DFT results

compound	space group	case	method	result
Hf3NbAl2C2	No. 156	neutral carbon-on-aluminum antisite defect (next to 6 Al and 6 Hf), 32-site supercell	rMS-RPBEl	density of states within about 0.4 eV of the Fermi energy 0.347 states/eV per atom
(010)-oriented Ir2Al8Ge surface	No. 12	d_slab = 21.4 Å	r2SCAN+SOC	density of states within about 0.2 eV of the Fermi energy 0.281 states/eV per atom
Hf2S3Se	No. 6	2D sheet, 2 layers thick	HISS+SOC	electron affinity 5.0 eV
NbGeTe4	-	2D sheet	GGA-PBEsol	lattice parameter a 3.685 Å; b 10.92 Å; geometric thickness (center to center of the outermost atoms) 7.325 Å